The reaction O-Ti(OEt)3* + H2O → O-Ti(OH)(OEt)2* + EtOH (co-reactant's ligand exchange; following O-H* + Ti(OEt)4 → O-Ti(OEt)3* + EtOH; the grafted Ti is bonded to one O and one OH of the surface) on hydroxylated anatase TiO₂(001) surface with a terminal OH density of 4.7 nm⁻² (lateral cell area of 1.28 nm²) was studied in r2SCAN+rVV10, where its interatomic distance of the newly created Ti-O bond in the reaction product equals 1.81 Å.
Within r2SCAN ΔSCF on r2SCAN+rVV10 geometries, a surface Si atom (bonded to Cl, Si and 2 Ge, and to N of the adsorbate; 1.7 Å below the adsorbate-free surface's top heavy atom) beside intact adsorbed Hf(NMe2)4 on Si₀.₅Ge₀.₅(100)-(2×1) with the dangling bond of every dimer atom saturated by one Cl (at a coverage of 0.82/nm²) (remark: its lab check passed, but had no case like this; one random arrangement of the alloy; at best metastable, as a reacted form is lower; less sure, as electrons probably drifted into a level that the hole pulls down) is found to have a Si 2p3/2 BE (vs. E_vac of the adsorbate-free surface, one-point calibration to experiment) of 106.50 eV, a Si 2p3/2 binding energy shift relative to the substrate peak of 1.19 eV and a final-state (screening) contribution to the Si 2p3/2 binding energy shift from the substrate line of 0.15 eV.
Hf₀.₅Zr₀.₅O₂:Ho (Pca2₁, 18.8% cation-site substitution, 4.69% of O sites vacant for charge balance) (0 GPa, Hf₁₃Zr₁₃Ho₆O₆₁ quasirandom supercell, single configuration, single domain, 1-axis on the long axis, 3-axis on the polarization vector as defined from cubic fluorite) was studied in DFT-LDA (remark: not checked against measurements; the polar phase is strongly distorted; a more distorted form of the stress-free polar phase is lower; functionals disagree widely), where its e33 equals 0.57 C/m².
bond cleavage in adsorbed SiBr₄ yielding SiBr₃* + Br* on the Mo/Si termination of tetragonal MoSi₂(110) was studied in r2SCAN+rVV10//rev-vdW-DF2 (remark: the same calculation in rev-vdW-DF2 missed its lab check; the barrier may be too low, as DFT didn't follow the whole path), where its intrinsic activation energy of the surface step, from the adsorbed reactant equals 0.32 eV and its apparent activation energy relative to the gas-phase reactant equals -2.03 eV.
Within ωB97X-D3(BJ), the gas-phase ligand exchange Ir(EtCp)(CO)2 + AlH3 → IrH(CO)2 + AlH2(EtCp) is found to have a TS entropy at 298 K and 1 bar relative to separated reactants (singlet pathway, step 1 of 2) of -164.5 J/(mol K) and a ΔZPE‡ relative to separated reactants (singlet path, step 1 of 2) of 5.0 kJ/mol.
Y migration by the vacancy mechanism in V2AlC (P63/mmc) (on Al's site, paired with a vacancy of Al) was studied in PBEsol on r2SCAN geometries (remark: the same calculation in r2SCAN missed its lab check; an upper bound), where its diffusion activation energy at constant vacancy concentration equals 0.47 eV.
the reaction CH3CH2OH* → CH3CH2O* + H* on Mo(110) precovered with 8.9 Cl per nm² (1.12 nm² cell) was studied in r2SCAN+rVV10//rev-vdW-DF2 (remark: the same calculation in rev-vdW-DF2 missed its lab check on clean surfaces' barriers; it binds differently on the clean surface), where its coverage-induced shift of the transition-state energy from its clean-surface value, both relative to the gas phase equals 1.16 eV.
Within r2SCAN meta-GGA, a Zn atom (bonded to 4 O and 1 H; to 4 O without the defect; 1.89 Å from the defect) at an O vacancy with one H 3.5 Å away (charge -1; as H on metal; the missing O was bonded to 1 In and 3 Zn; the metals nearest to the vacant site are In at 1.6 Å, Zn at 1.9 Å, Zn at 2.6 Å, Zn at 2.6 Å and Zn at 3.0 Å) in amorphous In-Zn oxide (In:Zn = 1:5) (remark: such values missed their lab check; a learned potential made the glass; metals trap two of the electrons, and in HSE06 such forms are almost never as stable as charge +1; includes a lasting rearrangement of the glass) is found to have a ⁶⁷Zn quadrupolar coupling constant C_Q of 14.0 MHz and an EFG asymmetry parameter η of 0.31.
Ca diffusion via vacancies in Ti₂AlN (P6₃/mmc) (substitutional on the Al site, paired with V_Al) was studied in r2SCAN meta-GGA (remark: not checked against measurements), where its solute–vacancy binding energy (positive = attractive) equals 0.27 eV.
Within r2SCAN ΔSCF on r2SCAN+rVV10 geometries, a surface Ir atom (bonded to 9 Ir, and to O of the adsorbate; level with the adsorbate-free surface's top heavy atom) beside intact adsorbed WOCl4 on uncovered (111) face of iridium (at a coverage of 0.98/nm²) (remark: its lab check passed, but had no case like this; partly dissociated, with a bond stretched by over 18%; at best metastable, as a reacted form is lower) is found to have a BE(Ir 4f7/2) relative to the Fermi edge with single-line experimental calibration of 60.73 eV, an Ir 4f7/2 binding energy shift relative to the substrate peak of -0.08 eV, an initial-state contribution to the Ir 4f7/2 core-level shift relative to the substrate peak of -0.12 eV and a final-state (screening) contribution to the Ir 4f7/2 binding energy shift from the substrate line of 0.04 eV.
Within LAK on r2SCAN geometries, an O atom (bonded to 2 In and 1 Ga at 1.87 to 2.11 Å) in amorphous In-Ga-Zn-O (In:Ga:Zn = 5:1:3) (quenched structure 5, no defects) (remark: such values missed their lab check; a learned potential made the glass) is found to have a ¹⁷O quadrupole coupling C_Q (eQV_zz/h) of 5.16 MHz.
Within r2SCAN+rVV10, the band of the O-H stretch of weakly hydrogen-bonded OH bonded to Si (the higher in wavenumber of 2 such; 2 modes per cell) at the reacting site before the step O-H* + Hf(NEt2)4 → O-Hf(NEt2)3* + HNEt2 on α-cristobalite SiO2(101) with 4.9 single silanols per nm² (1.6 nm² cell) (remark: such values missed their lab check in r2SCAN+rVV10) is found to have a harmonic vibrational frequency (intensity-weighted average) of 3773 cm^-1 and an ω_harm (D in place of H) of 2747 cm^-1.
Within HSE06-D3(BJ)//r2SCAN+rVV10, the etch step (*N)3Si(NH2) + HCl(g) → (*N)3SiCl + NH3(g) (HCl replacing NH2) on β-Si3N4(10-10) with 4.5 NH2 and 4.5 NH per nm² (1.32 nm² cell) (remark: r2SCAN+rVV10 missed its lab check on barriers; a higher saddle may lie on the way; a lower path may exist; the saddle covers only a later part of the step; the saddle covers only part of the step) is found to have a transition-state energy relative to the adsorbed products of 0.62 eV.
Within r2SCAN+rVV10, a shorted capacitor of polar (Pca21) Hf0.5Zr0.5O2 (001) between W(110) electrodes (8 cation planes thick, ordered alloy, bcc W strained to fit the film, abrupt single-domain model, polarization counted from cubic fluorite, with Ta in place of the metal of the electrode's first plane at its top interface, polarized toward the top interface, planes counted from the interface that the polarization points away from) (remark: not checked against measurements) is found to have a local density of states at the Fermi energy in cation plane 1 of 0.11 per eV per cation, a local density of states at the Fermi energy in cation plane 2 of 0.0071 per eV per cation, a local density of states at the Fermi energy in cation plane 3 of 0.00039 per eV per cation, a local density of states at the Fermi energy in cation plane 4 of 3.3e-05 per eV per cation, a local density of states at the Fermi energy in cation plane 5 of 8.7e-05 per eV per cation and a local density of states at the Fermi energy in cation plane 6 of 0.0013 per eV per cation.
Within optB88-vdW//rev-vdW-DF2, the reaction Al(N(CH3)2)2F* → Al(N(CH3)2)F* + N(CH3)2* on Al-terminated D023-ZrAl3(110) (remark: the same calculation in rev-vdW-DF2 missed its lab check) is found to have an intrinsic activation energy of the surface step, from the adsorbed reactant of 0.84 eV and an apparent activation energy relative to the gas-phase reactant of -2.27 eV.
W substituting for Hf (WHf) in HfO₂ (hafnia) (Pca2₁) (N↑ − N↓ equivalent to 1 μB at q = -3 and 0 μB at q = -4) was studied in r2SCAN meta-GGA (remark: such values missed their lab check), where its PL FWHM (0 K, hole capture, initial charge -4) equals 0.40 eV.
Within DFT (PBEsol), a lone Sn ad-atom on Rh(110) is found to have a nearest-neighbor Rh distance at the lowest-energy site of 2.68 Å, a height h at the preferred adsorption site, above the top atom of the clean surface of 1.44 Å, a Bader charge at the lowest-energy site of 0.47 e and an absolute Hirshfeld spin moment of the adatom at its most stable site of 0.00 Bohr magnetons.
An O atom (neighbours Ga at 1.84 Å (which has 3 O), Zn at 1.94 Å (4 O), Ga at 2.17 Å (5 O), In at 2.28 Å (5 O); 2.93 Å from the defect) at interstitial H (charge -1; as H on metal; nearest metals Ga at 1.6 Å, Zn at 1.8 Å, Ga at 3.1 Å, In at 3.2 Å and Ga at 3.3 Å) in amorphous In-Ga-Zn-O (In:Ga:Zn = 1:3:2) was studied in r2SCAN meta-GGA (remark: not checked against measurements; a learned potential made the glass; usually not the lowest form at this charge; without the cell's charged background, about 0.2 eV higher per unit of positive charge; with the core hole its sign may differ), where its initial-state O 1s core-level binding energy shift relative to the O average in the defect-free film equals 0.07 eV and its change in the atom's initial-state O 1s binding energy on introducing the defect equals 0.52 eV.
Within r2SCAN meta-GGA, Mg on Al's site next to Si on Al's site in α-Al2O3 (R-3c) (in its lowest form at each charge) (remark: the pair may not be bound; not checked against measurements) is found to have a relaxation volume (charge state -2, electron reservoir at the VBM) of 13.9 Å^3, a relaxation volume at charge -2, Fermi level at the bottom of the conduction band of -2.1 Å^3, a sensitivity of the defect formation energy to biaxial tensile strain in the (001) plane, charge state -2, electron chemical potential at the VBM of -574 meV/%, a strain derivative of the defect formation energy for uniaxial stress along [100] (tensile strain positive), charge state -2, EF at the VBM, minimum over defect orientations of -219 meV/% and a strain coefficient of the formation energy (tension positive) for uniaxial loading along [100] with free lateral relaxation, most positive over orientations, charge -2, Fermi level at EV of -192 meV/%.
a single Sb_N substitution in the top atomic plane of the N-terminated (101̄1) surface of ε-TaN (Sb does not stay on-site when relaxed) was studied in rev-vdW-DF2 (remark: metastable, as the impurity lies lower away from the site), where its z(Sb) − z(top atoms of clean surface) equals 1.28 Å, its off-centre displacement of the antimony atom equals 1.29 Å, its r(Sb–nearest Ta) equals 2.72 Å, its Bader charge of the antimony atom equals -0.65 e and its maximum relaxation distance of any host atom equals 0.07 Å.
A Zn atom (neighbours O at 1.98, 2.02, 2.06 and 2.19 Å; H at 1.85 Å; nearest metal Ga at 2.87 Å; 1.75 Å from the defect) at an O vacancy holding two H (charge 0; as two H on metals; the missing O was bonded to 1 In, 2 Ga and 1 Zn; nearest metals Ga at 1.7 Å, Zn at 1.8 Å, In at 2.2 Å, Ga at 3.1 Å and In at 3.7 Å) in amorphous In-Ga-Zn-O (In:Ga:Zn = 2:1:1) was studied in LAK ΔSCF on r2SCAN geometries (remark: not checked against measurements; a learned potential made the glass), where its core-electron binding energy shift ΔCEBE of Zn 2p from the Zn mean in the defect-free film equals 0.35 eV.
A Zr atom (bonded to 4 Cl, and to 3 N of the surface) of intact adsorbed ZrCl4 on NH-terminated TiN(111) (1 ML of NH on the sites of the next N layer) (at a coverage of 1.08/nm²) was studied in PBEsol ΔSCF on r2SCAN+rVV10 geometries (remark: its lab check passed, but had no case like this; an idealized termination; its calibration, in a metal, may not carry over; less sure for a transition metal in a compound), where its BE(Zr 3d5/2) relative to the Fermi edge with single-line experimental calibration equals 181.15 eV.
Within r2SCAN meta-GGA, Al-site Ti at the commensurate Al₃Sc(111)/TaN(0001) heterointerface, with TaN in the WC structure type and N-terminated (most stable solute position, Γ = 1/0.87 atoms/nm², 1:4 interface supercell, twisted by 0°, TaN lattice strained -1.6% and -1.6%) (remark: an idealized interface, with no sites tried inside the TaN; a lower, rearranged form isn't counted) is found to have a solute-to-nearest-N distance for the Ti solute of 2.02 Å, a magnetic moment of the Ti solute (Hirshfeld) of 0.00 Bohr magnetons and a titanium solute atomic volume from Voronoi analysis of 12.9 Å^3.
An I atom (bonded to Si) of intact adsorbed SiH2I2 on bare AlN(10-10) (coverage 1.08 per nm²) was studied in r2SCAN ΔSCF on r2SCAN+rVV10 geometries (remark: not checked against measurements; at best metastable, as a reacted form is lower), where its chemical shift ΔEb of the iodine 3d5/2 binding energy relative to iodine bonded to silicon in SiH₂I₂ vapour equals -1.45 eV, its I 3d5/2 binding-energy shift excluding final-state relaxation, relative to I bound to Si in gaseous SiH₂I₂ equals -0.04 eV and its final-state relaxation contribution to the I 3d5/2 chemical shift from iodine bonded to silicon in the free SiH₂I₂ molecule equals -1.41 eV.
The Al–Al complex (AlY–AlY) in bixbyite yttria (charge 0, C1 symmetry, local vibrational mode: the highest of 3, mainly a stretch of O-Al) was studied in HSE06 at r2SCAN's lattice (remark: its lab check passed, but had no case like this; the structure may be metastable in r2SCAN), where its wave number within the harmonic approximation equals 659 cm^-1.
a monolayer of SnS-type SiGeSe₂ whose upper sublayer holds Si and Se and whose lower sublayer holds Ge and Se (homogeneous switching at fixed cell) was studied in HSE06 on r2SCAN+rVV10 geometries (remark: not checked against measurements; not at this method's own saddle), where its barrier to polarisation reversal equals 689.36 meV per 4-atom cell.
Within HSE06 hybrid DFT, Sc substituting for Cd (ScCd) in cadmoselite (cadmium selenide) (remark: a further charge may be stable; this method missed its lab check) is found to have a maximum stable charge state, q_max of 1 e and a q_min (lowest stable charge state) of 0.00 e.
An ordered monolayer of the sulfonic acid C6H6O3S (R-SO3H → RSO3* + ½ H2, R = phenyl) on clean Al(111) single-crystal surface (molecular coverage 3.63 nm⁻², 1 per periodic cell) was studied in rev-vdW-DF2 (remark: this kind of calculation missed its lab check; such changes were mostly too negative; a thicker slab binds a little more weakly), where its work function shift relative to the uncoated surface equals -1.50 eV.
Within PBEsol on r2SCAN+rVV10 geometries, La/Na co-substituted Sr₅Ti₄O₁₃ (Ruddlesden-Popper phase, 2 La and 2 Na replacing Sr in 2 f.u.) (most stable ordering found, fully relaxed to zero stress, space group P1, a ≤ b in the undistorted Ruddlesden-Popper cell) (remark: this method missed its lab check; its symmetry isn't settled) is found to have an aa component of the electronic dielectric tensor of 5.72, an ion-clamped dielectric constant along b of 5.72 and a cc component of the high-frequency dielectric tensor ε∞ of 5.18.
interstitial O near SiO₂ on polar GaN faces (0.2 Å into the GaN from interface 1, the Ga face, (0001), of GaN against SiO2, bonded to 4 Ga at charge +2, bonded to 3 Ga at charge -2) was studied in r2SCAN meta-GGA (remark: one site in one model; includes a wider rearrangement of the stack; the defect moves or rebonds away from this site; its depth differs with its charge; the same calculation in HSE06 missed its lab check), where its effective correlation energy U for defect charge q = +1 equals 0.39 eV.
aqueous-phase scission of the zirconium–oxygen bond in Zr(OH)F₂-OZr(OH)₃ (a molecular model for ZrO₂) by HCl (microsolvated by 3 additional H2O, c(preassociated etchant) = 1 mol/L, entering ligand first adds to the metal center) was studied in r2SCAN-D4/SMD//B3LYP-D4 (remark: this method missed its lab check; the metal has fewer neighbors than in many solids, so may react far more easily than its film; the metal may hold too few waters; ωB97M-V's barriers on metals are below measured ones; forms with a further bridge, which can be much lower, were left out), where its Gibbs energy of activation at 25 °C taken as the largest increase from the reactants or any preceding minimum equals 48.1 kJ/mol and its common logarithm of the transition-state theory (TST) rate per bond per second with 1 molar pre-associated etchant at 25 °C equals 4.4.
Within rev-vdW-DF2, cyclo[C(CH₃)(SiCl₃)CHCHCHCH]* dissociating to (MeCp)* + SiCl₃* on the silicon-terminated ZrSi₂(021) surface (axes c < a < b) (remark: not checked against measurements) is found to have a reaction energy E_rxn, non-interacting separate adsorbates of -1.05 eV.